r²SCAN gives TaZn2 intermetallic (Fd-3m) a 5d orbital population per Ta atom (occupied states) of 4.6, a mean energy of the filled tantalum 5d states measured from the Fermi level of -1.68 eV, a 3d orbital population per Zn atom (occupied states) of 9.9 and a mean energy of the filled zinc 3d states measured from the Fermi level of -7.58 eV. r²SCAN gives Pt5Cu intermetallic (C2/m) a 5d orbital population per Pt atom (occupied states) of 9.0, a mean energy of the filled platinum 5d states measured from the Fermi level of -3.41 eV, a 3d orbital population per Cu atom (occupied states) of 9.7 and a mean energy of the filled copper 3d states measured from the Fermi level of -2.18 eV. r²SCAN+U+rVV10 gives K2Co2Cl7 (P21) a 3p orbital population per K atom (occupied states) of 6.0, an occupied K 3p band center relative to the valence band maximum of -11.52 eV, a 3d orbital population per Co atom (occupied states) of 7.2, an occupied Co 3d band center relative to the valence band maximum of -3.26 eV, a 3p orbital population per Cl atom (occupied states) of 5.6 and an occupied Cl 3p band center relative to the valence band maximum of -1.71 eV. r²SCAN+rVV10 predicts that C6H6N2O8U (Pc) has a 2p orbital population per O atom (occupied states) of 4.6, an occupied O 2p band center relative to the valence band maximum of -3.02 eV, a 2p orbital population per N atom (occupied states) of 3.6, an occupied N 2p band center relative to the valence band maximum of -4.20 eV, a 1s orbital population per H atom (occupied states) of 0.5 and an occupied H 1s band center relative to the valence band maximum of -6.31 eV. r²SCAN gives BiMg2IrO8 (bismuth magnesium iridium oxide) (Cmmm) a 6s orbital population per Bi atom (occupied states) of 1.1, a mean energy of the filled bismuth 6s states measured from the Fermi level of -9.02 eV, a 6p orbital population per Bi atom (occupied states) of 1.1, a mean energy of the filled bismuth 6p states measured from the Fermi level of -4.21 eV, a 5d orbital population per Ir atom (occupied states) of 5.9 and a mean energy of the filled iridium 5d states measured from the Fermi level of -5.69 eV. r²SCAN gives Y2V4Si3C3 (C2/c) a 4d orbital population per Y atom (occupied states) of 2.3, a 3d orbital population per V atom (occupied states) of 3.9, a mean energy of the filled vanadium 3d states measured from the Fermi level of -2.50 eV, a 3p orbital population per Si atom (occupied states) of 2.9, a 2p orbital population per C atom (occupied states) of 3.2 and a mean energy of the filled carbon 2p states measured from the Fermi level of -3.83 eV. r²SCAN gives Nb2NiRh (I4/mmm) a 4d orbital population per Nb atom (occupied states) of 4.2, a mean energy of the filled niobium 4d states measured from the Fermi level of -2.46 eV, a 3d orbital population per Ni atom (occupied states) of 8.8, a mean energy of the filled nickel 3d states measured from the Fermi level of -2.07 eV, a 4d orbital population per Rh atom (occupied states) of 8.2 and a mean energy of the filled rhodium 4d states measured from the Fermi level of -3.21 eV. r²SCAN gives Zr6VRh5 intermetallic (Immm) a 4d orbital population per Zr atom (occupied states) of 2.9, a mean energy of the filled zirconium 4d states measured from the Fermi level of -2.75 eV, a 3d orbital population per V atom (occupied states) of 3.8, a mean energy of the filled vanadium 3d states measured from the Fermi level of -1.77 eV, a 4d orbital population per Rh atom (occupied states) of 8.3 and a mean energy of the filled rhodium 4d states measured from the Fermi level of -3.21 eV. r²SCAN+rVV10 predicts that Fr3K(TeO3)2 (P-3m1) has a 3p orbital population per K atom (occupied states) of 6.0, an occupied K 3p band center relative to the valence band maximum of -11.45 eV, a 5s orbital population per Te atom (occupied states) of 1.2, an occupied Te 5s band center relative to the valence band maximum of -8.00 eV, a 5p orbital population per Te atom (occupied states) of 2.1 and an occupied Te 5p band center relative to the valence band maximum of -3.44 eV. r²SCAN gives La2MgIn intermetallic (Fm-3m) a 5d orbital population per La atom (occupied states) of 2.4, a mean energy of the filled lanthanum 5d states measured from the Fermi level of -1.35 eV, a 4f orbital population per La atom (occupied states) of 0.1, a mean energy of the filled lanthanum 4f states measured from the Fermi level of -0.82 eV, a 5s orbital population per In atom (occupied states) of 1.2 and a mean energy of the filled indium 5s states measured from the Fermi level of -5.30 eV. r²SCAN predicts that Ca2La2MgTi3O12 (P21/c) has a 5d orbital population per La atom (occupied states) of 1.2, an occupied La 5d band center relative to the valence band maximum of -2.47 eV, a 4f orbital population per La atom (occupied states) of 0.2, an occupied La 4f band center relative to the valence band maximum of -1.48 eV, a 3d orbital population per Ti atom (occupied states) of 2.0 and an occupied Ti 3d band center relative to the valence band maximum of -3.41 eV. r²SCAN+rVV10 gives C13H12Br2N4OPb (P-1) a 6s orbital population per Pb atom (occupied states) of 2.0, an occupied Pb 6s band center relative to the valence band maximum of -5.83 eV, a 6p orbital population per Pb atom (occupied states) of 1.1, an occupied Pb 6p band center relative to the valence band maximum of -2.43 eV, a 2p orbital population per C atom (occupied states) of 2.7 and an occupied C 2p band center relative to the valence band maximum of -5.44 eV. r²SCAN predicts that Y3RuIn intermetallic (Fmmm) has a 4d orbital population per Y atom (occupied states) of 2.0, a mean energy of the filled yttrium 4d states measured from the Fermi level of -1.77 eV, a 4d orbital population per Ru atom (occupied states) of 7.5, a mean energy of the filled ruthenium 4d states measured from the Fermi level of -1.98 eV, a 5s orbital population per In atom (occupied states) of 1.2 and a mean energy of the filled indium 5s states measured from the Fermi level of -5.83 eV. r²SCAN+U predicts that V4O5F7 (P1) has a 3d orbital population per V atom (occupied states) of 2.8, an occupied V 3d band center relative to the valence band maximum of -3.77 eV, a 2p orbital population per O atom (occupied states) of 4.6, an occupied O 2p band center relative to the valence band maximum of -3.54 eV, a 2p orbital population per F atom (occupied states) of 5.6 and an occupied F 2p band center relative to the valence band maximum of -4.44 eV. r²SCAN predicts that TaIr2 intermetallic (Cmmm) has a 5d orbital population per Ta atom (occupied states) of 3.9, a mean energy of the filled tantalum 5d states measured from the Fermi level of -3.88 eV, a 5d orbital population per Ir atom (occupied states) of 7.9 and a mean energy of the filled iridium 5d states measured from the Fermi level of -3.87 eV. r²SCAN gives Cr2Ru5Ir intermetallic (Amm2) a 3d orbital population per Cr atom (occupied states) of 4.9, a mean energy of the filled chromium 3d states measured from the Fermi level of -2.28 eV, a 4d orbital population per Ru atom (occupied states) of 7.2, a mean energy of the filled ruthenium 4d states measured from the Fermi level of -3.04 eV, a 5d orbital population per Ir atom (occupied states) of 7.8 and a mean energy of the filled iridium 5d states measured from the Fermi level of -3.75 eV. r²SCAN predicts that BiZnInF6 (bismuth zinc indium fluoride) (P312) has a 5s orbital population per In atom (occupied states) of 1.9, an occupied In 5s band center relative to the valence band maximum of -0.96 eV, a 5p orbital population per In atom (occupied states) of 0.4, an occupied In 5p band center relative to the valence band maximum of -4.01 eV, a 2p orbital population per F atom (occupied states) of 5.7 and an occupied F 2p band center relative to the valence band maximum of -4.11 eV. r²SCAN+rVV10 predicts that C8H12CuN6O8 (P2_1/c) has a 3d orbital population per Cu atom (occupied states) of 9.2, an occupied Cu 3d band center relative to the valence band maximum of -1.93 eV, a 2p orbital population per C atom (occupied states) of 2.6, an occupied C 2p band center relative to the valence band maximum of -5.52 eV, a 2p orbital population per O atom (occupied states) of 4.6 and an occupied O 2p band center relative to the valence band maximum of -3.53 eV. r²SCAN predicts that Ti4GaAl intermetallic (C2/m) has a 3d orbital population per Ti atom (occupied states) of 2.9, a mean energy of the filled titanium 3d states measured from the Fermi level of -1.11 eV, a 4s orbital population per Ga atom (occupied states) of 1.2, a mean energy of the filled gallium 4s states measured from the Fermi level of -6.78 eV, a 4p orbital population per Ga atom (occupied states) of 2.6 and a mean energy of the filled gallium 4p states measured from the Fermi level of -2.60 eV. r²SCAN predicts that La4Ga3 (R-3m) has a 4p orbital population per Ga atom (occupied states) of 2.0 and a mean energy of the filled gallium 4p states measured from the Fermi level of -1.35 eV. r²SCAN gives Y2CoPdAl4 intermetallic (Amm2) a 4d orbital population per Y atom (occupied states) of 2.1, a mean energy of the filled yttrium 4d states measured from the Fermi level of -2.16 eV, a 3d orbital population per Co atom (occupied states) of 8.0, a mean energy of the filled cobalt 3d states measured from the Fermi level of -1.38 eV, a 4d orbital population per Pd atom (occupied states) of 9.3 and a mean energy of the filled palladium 4d states measured from the Fermi level of -4.14 eV. r²SCAN predicts that zinc metasilicate (Ibam) has a 3d orbital population per Zn atom (occupied states) of 9.9, an occupied Zn 3d band center relative to the valence band maximum of -3.78 eV, a 3p orbital population per Si atom (occupied states) of 0.9, an occupied Si 3p band center relative to the valence band maximum of -4.44 eV, a 2p orbital population per O atom (occupied states) of 5.3 and an occupied O 2p band center relative to the valence band maximum of -2.73 eV. r²SCAN predicts that PmF3 (I4/mmm) has a 5d orbital population per Pm atom (occupied states) of 0.9, an occupied Pm 5d band center relative to the valence band maximum of -3.04 eV, a 2p orbital population per F atom (occupied states) of 5.6 and an occupied F 2p band center relative to the valence band maximum of -2.06 eV. r²SCAN gives Ba8SnGe2 (C2/m) a 4s orbital population per Ge atom (occupied states) of 1.8, a mean energy of the filled germanium 4s states measured from the Fermi level of -7.70 eV, a 4p orbital population per Ge atom (occupied states) of 4.3 and a mean energy of the filled germanium 4p states measured from the Fermi level of -1.53 eV. r²SCAN predicts that Ir3In7 intermetallic (Im-3m) has a 5d orbital population per Ir atom (occupied states) of 8.2, a mean energy of the filled iridium 5d states measured from the Fermi level of -2.29 eV, a 5s orbital population per In atom (occupied states) of 1.1, a mean energy of the filled indium 5s states measured from the Fermi level of -5.46 eV, a 5p orbital population per In atom (occupied states) of 1.9 and a mean energy of the filled indium 5p states measured from the Fermi level of -3.36 eV. r²SCAN gives Sc4RhIn3 intermetallic (P4/mmm) a 3d orbital population per Sc atom (occupied states) of 1.8, a mean energy of the filled scandium 3d states measured from the Fermi level of -1.89 eV, a 4d orbital population per Rh atom (occupied states) of 8.4, a mean energy of the filled rhodium 4d states measured from the Fermi level of -3.16 eV, a 5s orbital population per In atom (occupied states) of 1.2 and a mean energy of the filled indium 5s states measured from the Fermi level of -5.91 eV. r²SCAN+rVV10 predicts that Ba6P2N (P2_1/c) has a 5p orbital population per Ba atom (occupied states) of 6.0, an occupied Ba 5p band center relative to the valence band maximum of -14.15 eV, a 3p orbital population per P atom (occupied states) of 4.8, an occupied P 3p band center relative to the valence band maximum of -2.08 eV, a 2p orbital population per N atom (occupied states) of 4.7 and an occupied N 2p band center relative to the valence band maximum of -2.08 eV. r²SCAN+rVV10 gives C11H11NO2 (P2_1) a 2p orbital population per C atom (occupied states) of 2.7, an occupied C 2p band center relative to the valence band maximum of -4.56 eV, a 1s orbital population per H atom (occupied states) of 0.7, an occupied H 1s band center relative to the valence band maximum of -5.32 eV, a 2p orbital population per O atom (occupied states) of 4.6 and an occupied O 2p band center relative to the valence band maximum of -3.52 eV. r²SCAN+rVV10 gives La3PTe2 (P-3m1) a 5d orbital population per La atom (occupied states) of 2.1, a 4f orbital population per La atom (occupied states) of 0.2, a mean energy of the filled lanthanum 4f states measured from the Fermi level of -2.21 eV, a 3p orbital population per P atom (occupied states) of 3.8, a mean energy of the filled phosphorus 3p states measured from the Fermi level of -2.65 eV and a 5s orbital population per Te atom (occupied states) of 1.6. r²SCAN predicts that Rb2Zn3GeP4 (C222) has a 4p orbital population per Rb atom (occupied states) of 6.0, an occupied Rb 4p band center relative to the valence band maximum of -11.67 eV, a 3d orbital population per Zn atom (occupied states) of 10, an occupied Zn 3d band center relative to the valence band maximum of -7.14 eV, a 4s orbital population per Ge atom (occupied states) of 1.3 and an occupied Ge 4s band center relative to the valence band maximum of -9.95 eV. r²SCAN+U gives Rb3Mn2SnF9 (rubidium manganese tin fluoride) (P-3m1) a 4p orbital population per Rb atom (occupied states) of 6.0, an occupied Rb 4p band center relative to the valence band maximum of -10.52 eV, a 3d orbital population per Mn atom (occupied states) of 5.1, an occupied Mn 3d band center relative to the valence band maximum of -2.32 eV, a 5s orbital population per Sn atom (occupied states) of 1.8 and an occupied Sn 5s band center relative to the valence band maximum of -3.89 eV. r²SCAN gives Rh2PtGe4 (rhodium platinum germanide) (C2/m) a 4d orbital population per Rh atom (occupied states) of 8.4, a mean energy of the filled rhodium 4d states measured from the Fermi level of -2.86 eV, a 5d orbital population per Pt atom (occupied states) of 8.9, a mean energy of the filled platinum 5d states measured from the Fermi level of -3.85 eV, a 4s orbital population per Ge atom (occupied states) of 1.5 and a mean energy of the filled germanium 4s states measured from the Fermi level of -8.66 eV.